First-principles data

[DFT (PBEsol)] N vacancy in a stack of amorphous HfO2 sandwiched between TiN(001) electrodes, electrode plane in contact with the oxide, interface 1, first shell of 5 Ti, defect coverage 8.6×10¹³ cm⁻² (remark: one site in one model; not checked against measurements): defect formation energy at the electrode Fermi level, referenced to N2 molecules = 2.56 eV
[r2SCAN meta-GGA] Cl on O's site in a stack of monoclinic HfO2(010) between W(110) electrodes with 5.6 more O per nm², 2.1 Å from the electrode's outer plane at interface 1, at a site bonded to 2 Hf + 2 W, 9.4×10¹³ per cm² (remark: one site in one model; the defect moves or rebonds away from this site; includes another atom's leaving its site; includes a wider rearrangement of the stack; not checked against measurements): E_f(EF,electrode) relative to molecular Cl2 and molecular O2 = 3.92 eV
[HSE06 hybrid DFT] C on O's site in a stack of monoclinic ZrO2(010) between TiN(001) electrodes with 5.5 more O per nm², 10.0 Å from the electrode's outer plane at interface 1, in the monoclinic ZrO2, at a site bonded to 3 Zr, 9.2×10¹³ per cm² (remark: one site in one model; a lone defect's would differ; not checked against measurements): defect formation energy at the Fermi energy of the electrode relative to graphite and O2 molecules = 8.79 eV
[r2SCAN meta-GGA] V_O in TaN(001)/a-HfO2/TaN(001) with 4.8×10¹⁴ cm⁻² extra O, in amorphous HfO2, 5.7 Å from the outermost electrode layer at interface 1, site with 3 Hf nearest neighbours, areal density 8.0×10¹³ cm⁻² (remark: one site in one model; only metastable here; includes a wider rearrangement of the stack; not checked against measurements): defect formation energy at the electrode Fermi level, referenced to O2 molecules = 6.58 eV, reaction energy for O scavenging from this site by an existing N vacancy in the electrode (negative = exothermic) = 4.68 eV, ΔE_seg of O from this site to the nearer interface (negative = favourable) = 3.12 eV